DFT results

formula	symmetry	theory	remark	mixing energy relative to Na3H2At and Li3H2At in the I4/mmm structure [meV atom⁻¹]
At2H4Li3Na3	C222	DFT-HSE06	doubtful: it includes the strain energy of another functional's geometry	3.186